Simulation summary

sapphire (Al₂O₃), substitutional C on the Al site adjacent to substitutional Zr on the Al site (C_{Al}–Zr_{Al}), spin-1/2 center with charge -1 and roughly C1 symmetry
functional: PBEsol on HSE06 geometries
remark: this charge is never the stable one
net unpaired spin on all aluminum atoms combined: 0.03 electrons
net unpaired spin on all carbon atoms combined: 0.64 electrons
net unpaired spin on all oxygen atoms combined: 0.23 electrons
net unpaired spin on all zirconium atoms combined: 0.10 electrons

wurtzite AlN (P63mc), Be on Al's site next to C on N's site, charge +1, spin 1/2, about Cs symmetry
functional: r2SCAN on HSE06 geometries
remark: this charge is never the stable one
net unpaired spin on all aluminum atoms combined: 0.17 electrons
net unpaired spin on all beryllium atoms combined: -0.01 electrons
net unpaired spin on all carbon atoms combined: 0.56 electrons
net unpaired spin on all nitrogen atoms combined: 0.27 electrons